RPBE gives an isolated Ir atom adsorbed at the B-type ledge of Co(0001) (triangular microfacet geometry) (remark: the adatom is metastable, as it's lower once it enters or rearranges the surface) a shortest distance to an Co atom at the bottom of the step of 2.47 Å, an adatom Bader charge at the step's foot of -0.56 e and an absolute value of the Hirshfeld magnetic moment at the step's foot of 1.23 μ_B.